DFT results

hybrid DFT (HSE06) gives a neutral Xe interstitial in SrCuBiSe3 [P-1] (36-atom cell, from the pure elements) (remark: doubtful: it includes the strain energy of another functional's geometry) a formation enthalpy of 2.22 eV.

rev-vdW-DF2 predicts that neutral antisite Al on the Ti sublattice (Al_Ti) in Ti2Al5 [P-1] (28-atom cell, Al-rich) (remark: doubtful: it includes the strain energy of another functional's geometry) has a formation enthalpy of -0.53 eV.

DFT-LDA predicts that a neutral O-site vacancy (V_O) (next to 3 Cd and 1 Sn) in Cd4SnGeO8 [C2/m] (28-atom cell, from the pure elements) (remark: doubtful: it includes the strain energy of another functional's geometry) has a formation enthalpy of 3.22 eV.

DFT (r2SCAN) gives neutral antisite Te on the S sublattice (Te_S) (site 3 of 3) in Pd4Te5S3 [P3m1] (36-atom cell, from the pure elements) (remark: doubtful: it includes the strain energy of another functional's geometry) a formation enthalpy of -0.39 eV.

DFT (r2SCAN) predicts that a neutral Ca vacancy in Ca2GaBi4 [I4/mmm] (28-atom cell, from the pure elements) has a formation enthalpy of 2.43 eV.

PET-OMAD-S (machine-learned potential) gives a neutral Au-site vacancy (V_Au) in Rh5AuIn4 [P4/mmm] (40-atom cell, from the pure elements) a formation enthalpy of 1.48 eV.

PET-OMAD-S (machine-learned potential) gives neutral antisite Te on the Se sublattice (Te_Se) (site 4 of 8) in a sheet of Mo5Se8Te2 (30-atom cell, from the pure elements) a formation enthalpy of 0.75 eV.

hybrid DFT (HSE06) predicts that neutral antisite Si on the Ti sublattice (Si_Ti) (next to 8 Si and 4 Ti) in ZrTi3V2Si6 [Pm] (24-atom cell, from the pure elements) (remark: doubtful: it includes the strain energy of another functional's geometry) has a formation enthalpy of 2.09 eV.

DFT (r2SCAN) predicts that neutral antisite Pd on the Si sublattice (Pd_Si) in PtPdSi [P4/nmm] (24-atom cell, from the pure elements) has a formation enthalpy of 2.32 eV.

DFT (r2SCAN) predicts that a neutral Ag-site vacancy (V_Ag) in AgMnBr3 [C2/m] (30-atom cell, from the pure elements) (remark: doubtful: it includes the strain energy of another functional's geometry) has a formation enthalpy of 0.58 eV.

DFT (r2SCAN) predicts that a neutral C-site vacancy (V_C) (site 1 of 2) in Ti2CN [P-1] (24-atom cell, from the pure elements) has a formation enthalpy of 1.33 eV.

DFT (PBEsol) predicts that a neutral O-site vacancy (V_O) (next to 2 Cu and 4 Mg) in Mg5CuNi2O8 [P4/mmm] (32-atom cell, from the pure elements) (remark: doubtful) has a formation enthalpy of 4.30 eV.

optB88-vdW predicts that a neutral Ti-on-Ge antisite in ZrTi2GeO8 [Cmm2] (48-atom cell, from the pure elements) (remark: doubtful: it includes the strain energy of another functional's geometry) has a formation enthalpy of -4.81 eV.

PET-OMat-S (machine-learned potential) gives the neutral H interstitial (H_i) in TaMoCo5Al [Amm2] (32-atom cell, from the pure elements) a formation enthalpy of 0.15 eV.

optB88-vdW gives a neutral Ga-site vacancy (V_Ga) (site 5 of 6) in InGa3TeSe3 [P1] (32-atom cell, from the pure elements) (remark: doubtful: it includes the strain energy of another functional's geometry) a formation enthalpy of 2.21 eV.

DFT (PBEsol) gives a neutral Ti-site vacancy (V_Ti) in Ti2W2N3 [I4/mmm] (35-atom cell, from the pure elements) a formation enthalpy of 3.05 eV.

DFT (PBEsol) predicts that neutral antisite As on the Ga sublattice (As_Ga) (site 1 of 3) in In3Ga3As2Sb4 [P3m1] (36-atom cell, from the pure elements) has a formation enthalpy of 1.39 eV.

TM gives the neutral O interstitial (O_i) in Pd5Au2Sb [C2/m] (32-atom cell, from the pure elements) (remark: doubtful: it includes the strain energy of another functional's geometry) a formation enthalpy of 0.59 eV.

PET-OMAD-S (machine-learned potential) predicts that the neutral H interstitial (H_i) in Pt3In [C2/m] (32-atom cell, In-rich) has a formation enthalpy of 0.02 eV.

r2SCAN+D3(BJ) gives a neutral In vacancy (site 4 of 8) in In8Te3Se4S [P3m1] (48-atom cell, from the pure elements) a formation enthalpy of 3.15 eV.

r2SCAN+D3(BJ) gives a neutral S vacancy (next to 2 Hf and 1 Ti) in HfTiS4 [P21/m] (36-atom cell, from the pure elements) a formation enthalpy of 3.02 eV.

hybrid DFT (HSE06) predicts that a neutral Sc-site vacancy (V_Sc) in ScCoP [Pnma] (24-atom cell, from the pure elements) (remark: doubtful: it includes the strain energy of another functional's geometry) has a formation enthalpy of 3.74 eV.

DFT (PBEsol) gives a neutral N vacancy in Sr3ZnN [Pm-3m] (35-atom cell, from the pure elements) a formation enthalpy of 1.21 eV.

DFT (r2SCAN) predicts that a neutral Pt-site vacancy (V_Pt) (site 3 of 4) in YSc2Pt9 [P4/mmm] (24-atom cell, from the pure elements) has a formation enthalpy of 2.25 eV.